First-principles data

C11H7AuIN (P-1) was studied in r2SCAN+rVV10, where its size of the Au NMR quadrupolar coupling C<sub>Q</sub> equals 831 MHz and its highest Au NQR frequency equals 416 MHz.

Within r2SCAN+rVV10, the Rh(100)/In<sub>2</sub>O<sub>3</sub>(100) interface is found to have an interface dipole potential of -0.50 eV.